crystal & space group & system & functional & work function [eV] \\
\hline
Ta6W5Ru & Immm & (001) surface, 6.8 Å film & DFT (PBEsol) & 4.9 \\